| Compound | Method | log10(contact resistivity in ohm-cm²) |
|---|---|---|
| sample 9 of the contact of amorphous Ti0.50(Si,Ge)0.50 on Si0.5Ge0.5 with Ge replaced by P at plane 2, site 3 (2 Ge and 2 Si neighbours) | a tunnelling model on HSE06 + SOC | -9.13 |